According to PET-MAD-S 1.6 (machine-learned potential), hexagonal BaAlGe (space group P-6m2) has a B_0 of 51 GPa.

At the MACE-MPA-0 (machine-learned potential) level, tetragonal Y4Pd4AlBi (space group P4/m) (remark: without LO-TO splitting) shows a top zone-centre optical mode of 184 cm^-1.

According to MACE-MPA-0 (machine-learned potential), tetragonal HfVO4 (space group I4_1md) has a G_VRH of 88.56 GPa, a modulus of elasticity (Hill average) of 231.2 GPa, a second-order elastic constant C11 of 388.5 GPa, a second-order elastic constant C12 of 52.72 GPa, a second-order elastic constant C13 of 140.3 GPa and a second-order elastic constant C33 of 341.9 GPa.

According to DFT (PBEsol), HgFeAl4S8 (space group F-43m) has an E_form of -0.9 eV per atom.

At the DFT (PBE) level, rhombohedral CaSc2HfO6 (space group R32) shows a m_e* of 0.54 m_e.

According to DFT (PBEsol), Y2GeSiO7 (space group Cm) (+1% biaxial strain in the (001) plane) has a m_e* of 0.47 m_e.

At the DFT (PBEsol) level, orthorhombic MgZnSnO4 (space group Imma) (remark: doubtful) shows a directional harmonic mean hole mass ⟨1/m_h*⟩⁻¹ of 2.198 m_e.

At the PBE+D3 level, monoclinic Ga6Te2Se3S (space group Cm) shows a directional harmonic mean hole mass ⟨1/m_h*⟩⁻¹ of 0.302 m_e.